- CaHgO2 (space group P63/mmc): PBEsol harmonic average of the effective mass of holes over crystal directions 1.171 m₀, modulus of rigidity (Hill average) 18.20 GPa, modulus of elasticity (Hill average) 50.51 GPa, c11 95.77 GPa, c12 38.60 GPa
- rhombohedral FeCo3 (space group R-3m), neutral V_{Co} center (next to 12 Co), cell size N_atoms = 36: BEEF-vdW density of states within about 0.4 eV of the Fermi energy 1.119 states/eV per atom, degree of spin polarisation around EF -58.00 %, total spin magnetic moment of the cell 64.82 μ_B, maximum spin magnetic moment on a single atom 2.424 μ_B
- rhombohedral TaS2 (space group R-3m), Sb_{Ta} center, substitution level 1/8: HSE06+D3(BJ) ΔE_sub 3.9 eV
- orthorhombic NbAu (space group Cmme), W_{Nb} center, substitution level 1/16: r2SCAN lattice constant a 3.637 Å, cell parameter along the b axis 4.336 Å, unit-cell edge length c 8.921 Å, average nearest-neighbor distance at the 12-coordinate dopant site 2.914 Å, ΔV_atom/V_atom -0.427 %